compound; symmetry; case; method; remark; formation enthalpy [eV]
orthorhombic La4Te7; #35; neutral La vacancy, 33-atom simulation cell, La-rich chemical potentials; BEEF-vdW; doubtful: it includes the strain energy of another functional's geometry; 4.53